| Formula | Symmetry | Case | Theory | Remark | Result |
|---|---|---|---|---|---|
| wurtzite AlN | P63mc | Hg_Al, charge 0, spin 1/2, about C3v symmetry, nucleus: Hg with 4 N at 2.16 to 2.27 Å, part of the defect, 2.27 Å from the atom with the most spin | r2SCAN on HSE06 geometries | - | net spin on the atom (in its Voronoi cell) 0.102 electrons |
| the gas-phase oxidative addition RhCl(CO)2 + GeH4 → RhH(GeH3)Cl(CO)2 | - | - | ωB97X-D3(BJ) | - | reaction entropy at 298 K and 1 bar -141.8 J/(mol K); zero-point contribution to the reaction enthalpy 5.9 kJ/mol |
| SiMe3Cl adsorbed on β-Si3N4(10-10) with 4.5 NH2 and 4.5 NH per nm² | - | adsorbed as the whole molecule, 0.76 per square nanometre | ωB97M-V//r2SCAN+rVV10 | not checked against measurements | adsorption energy (negative if bound) -0.68 eV |
| zincite (ZnO) | - | Ru_Zn, charge 0, spin 2, about Cs symmetry, nucleus: O with 3 Zn at 1.95 to 1.96 Å and 1 Ru at 2.19 Å, 2.19 Å from the atom with the most spin, mean of 2 alike | hybrid DFT (HSE06) | - | isotropic ¹⁷O hyperfine coupling a -16.9 MHz; axial ¹⁷O hyperfine coupling b (A∥ = a + 2b) -2.38 MHz; quadrupole coupling eQVzz/h of ¹⁷O -0.85 MHz; field-gradient asymmetry η 0.86; net spin on the atom (in its Voronoi cell) 0.125 electrons; net s spin on the atom (in its PAW sphere) 0.008 electrons |
| gaseous MgCp(SiMe3) | - | name: (cyclopentadienyl)(trimethylsilyl)magnesium | binary-encounter-Bethe (BEB) theory on G0W0 levels//ωB97X-D3(BJ) | not checked against measurements | electron energy at the peak of the ionization cross section 65 eV |
| α-cristobalite SiO2(101) with 4.9 single silanols per nm² | - | band of the O-H stretch of hydrogen-bonded OH bonded to Mo (one mode per cell) at the reacting site before the step O-MoCl3(OH)* + H2O → O-MoCl2(OH)2* + HCl (earlier: MoCl5 binds at O-H and loses Cl as HCl, then H2O replaces the grafted group's Cl with OH, releasing HCl), 1.6 nm² cell | DFT-PBEsol | such values missed their lab check in r2SCAN+rVV10 | harmonic wavenumber 2582 cm-1 |
| monoclinic (P21/c) HfO2 with Y on 9.38% of the cation sites and V on 9.38% of the cation sites | - | stress-free, one quasi-random Hf26Y3V3O64 cell | HSE06 on r2SCAN+rVV10 geometries | not checked against measurements | highest filled level relative to the polar Pca21 phase's (aligned at the anions) 0.12 eV; lowest empty level relative to the polar Pca21 phase's (aligned at the anions) 0.02 eV |
| an Al vacancy near the interface of Al2O3 on Al0.25Ga0.75N(0001) | - | 3.4 Å into the Al0.25Ga0.75N from interface 1, the Ga face, (0001), of Al0.25Ga0.75N against Al2O3, at a site bonded to 4 N, Fermi level at the VBM of Al0.25Ga0.75N, against fcc Al | DFT (r2SCAN) | one site in one model; not checked against measurements | formation energy (charge 0) 9.25 eV; formation energy (charge -1) 10.16 eV; formation energy (charge -2) 11.55 eV; formation energy (charge -3) 13.54 eV |
| initially unpassivated rhodium (100) surface with bromine adsorbed to an areal density of 10.5 atoms/nm² | - | cell area 1.15 nm² | rev-vdW-DF2//r2SCAN+rVV10 | a rebuilt layer, which a real surface needn't reach; r2SCAN+rVV10 missed its lab check on level shifts; r2SCAN+rVV10's magnetism here may be an artefact | work function 6.22 eV; change in work function from the unmodified surface 0.84 eV |
| silicon-rich hydrogenated amorphous silicon nitride (SiN:H) with 13% H (modelled as Si52N56H16) | - | reaction Si-Si + HCl → Si-Cl + H-Si of one molecule with one Si-Si bond, at one 2.43 Å bond picked for a low transition state, with the attacked Si bonded to 1 H, 2 N and 1 Si, and the leaving Si to 3 N and 1 Si at angles of 91°, 98° and 145° to the bond | rev-vdW-DF2 on r2SCAN+rVV10 geometries | the same calculation in r2SCAN+rVV10 missed its lab check on reaction energies; the glass is a bond-switching model | reaction energy (from the free gas and the empty glass, negative if favourable) -0.08 eV |
| CH3CH2O(ads) → CH3CHO(ads) + H(ads) on the Ni(111) surface | - | - | harmonic transition-state theory on rev-vdW-DF2 | this method missed its lab check on barriers | log10 of the forward rate constant in s⁻¹ (200 °C) 5.6; log10 of the forward rate constant in s⁻¹ (300 °C) 7.0; log10 of the forward rate constant in s⁻¹ (400 °C) 7.9; log10 of the backward rate constant in s⁻¹ (300 °C, per site at unit coverages) 7.8 |
| amorphous In-Ga-Zn oxide (In:Ga:Zn = 1:2:1) | - | Ga atom (bonded to 4 O; 3.66 Å from the defect) at an O vacancy holding one H (charge +1; as H on metal; the missing O was bonded to 1 In and 2 Ga; nearest metals Ga at 1.6 Å, Ga at 2.8 Å, In at 2.8 Å, In at 2.9 Å and Zn at 3.2 Å) | HSE06 on r2SCAN geometries | such values missed their lab check; a learned potential made the glass | quadrupole coupling C_Q of ⁷¹Ga 15.4 MHz |
| Sn-decorated Σ17 [001](530) symmetric tilt GB of bcc-Mo | - | Mo-site substitution, solute areal density 3.46 nm⁻² | LAK + Landauer transport | the same calculation in r2SCAN missed its lab check on pure metals' clean boundaries; may not be converged | specific resistance added to the clean boundary's 0.122 fΩ m²; specific resistance 1.06 fΩ m²; mean electron reflection probability 55.1 %; Landauer conductance per area 0.5199 ×10¹⁵ S/m² |
| anatase (TiO2) | - | Al_Ti, μ_tot(q = +1) = 2 μB, μ_tot(q = 0) = 1 μB | DFT (r2SCAN) | the same atoms are lower as another defect; one charge would lose its carrier to a band; such values missed their lab check | effective phonon energy (charge +1, along the +1/0 configuration coordinate) 29 meV; relaxation energy (charge 0, from the geometry of charge +1) 0.87 eV; Huang Rhys factor (charge 0, from the geometry of charge +1) 17; effective phonon energy (charge 0, along the +1/0 configuration coordinate) 43 meV; emission width at 0 K (electron capture at charge +1) 0.51 eV |
| amorphous In-Ga oxide (In:Ga = 1:5) | - | Ga atom (neighbours O at 1.86, 1.92, 1.93 and 2.15 Å; H at 1.54 Å; nearest metal Ga at 3.04 Å; 1.54 Å from the defect) at interstitial H (charge -1; as H on metal; nearest metals Ga at 1.5 Å, Ga at 2.3 Å, Ga at 2.9 Å, Ga at 3.3 Å and In at 3.4 Å) | DFT (r2SCAN) | not checked against measurements; a learned potential made the glass; usually not the lowest form at this charge; without the cell's charged background, about 0.2 eV higher per unit of positive charge; with the core hole its sign may differ | initial-state Ga 1s binding-energy shift (relative to its element's mean in the defect-free film) -0.37 eV; initial-state Ga 1s binding-energy shift (relative to the same atom without the defect) -0.51 eV |
| Ti2AlC | P63/mmc | vacancy-mediated beryllium diffusion, substitutional on the Al site, paired with V_Al | PBEsol on r2SCAN geometries | the same calculation in r2SCAN missed its lab check | activation energy of diffusion at a fixed vacancy concentration 0.83 eV |